Compound; System; Theory; Remark; Result
hydroxyl-terminated monoclinic HfO₂ (-111) (terminal OH: 2.3 nm⁻², bridging OH: 2.3 nm⁻², H₂O: 2.3 nm⁻²); "N atom (in C8H24N4Ta; bonded to 2 C and Ta; one of 3 alike) of the adsorbed product of the step O-H* + Ta(NMe2)5 → O-Ta(NMe2)4* + HNMe2, 0.76 nm⁻² coverage"; PBEsol ΔSCF on r2SCAN+rVV10 geometries; "not checked against measurements; the product may have lower forms"; shift of the N 1s binding energy relative to N bonded to 2 C and Ta in gaseous Ta(NMe2)5, mean over 5 alike atoms -0.27 eV
single tin solute atom on a substitutional site 2.3 Å below the (10-11) surface of ruthenium; -; BEEF-vdW on rescaled rev-vdW-DF2 geometries; the same calculation in rev-vdW-DF2 missed its lab check on pure metals; "impurity formation energy E_form for Sn in place of Ru, relative to the elemental solids α-Sn and Ru 0.90 eV; impurity segregation energy, E(this site) − E(same site type 4.4 Å deep) 0.21 eV"
bare Ir(111) surface; ordered monolayer of the phosphonic acid C8H19O3P (R-PO(OH)2 → RPO3* + H2, R = octyl), surface density 3.93 molecules per nm², 1 in each cell; BEEF-vdW on rev-vdW-DF2 geometries; "not checked against measurements; a thicker slab probably binds a little more strongly"; ΔE_rxn per molecule (vs uncoated surface + gas, negative if favourable) -0.88 eV
Ti(C₆H₆) on Si/Ti-terminated Ti₅Si₃(0001); -; RPBE//rev-vdW-DF2; "the same calculation in rev-vdW-DF2 missed its lab check; the program warned about an electronic state"; ΔEf (vs. Ti(s), CH₄(g), H₂(g)) 6.15 eV